Mg2CuAl in P63/mmc
functional: MS-PBEl
DOS near EF (about ±0.2 eV): 0.311 states/eV per atom

DyCu2Si2 in I4/mmm, +2% uniaxial strain parallel to [001]
functional: PBEsol+SOC
remark: doubtful: the cells may be in different spin or electronic states, so their differences needn't come from the stated change
DOS near EF (about ±0.2 eV): 1.532 states/eV per atom
maximum local spin moment: 4.569 Bohr magnetons
magnitude of the largest atomic orbital magnetic moment: 3.015 Bohr magnetons
observed: unstrained DyCu2Si2 (I4/mmm): ordered moment = 8.3 μB (for Dy)

Ge3Pb3C4 in R3m
functional: r2SCAN
DOS near EF (about ±0.2 eV): 0.307 states/eV per atom

Sc4PdPt2Ga in R-3m, -1.5% uniaxial strain parallel to [0001]
functional: HSE06
DOS near EF (about ±0.2 eV): 0.463 states/eV per atom
elastic strain energy: 1.990 meV per atom
tension-positive uniaxial stress: -2.436 GPa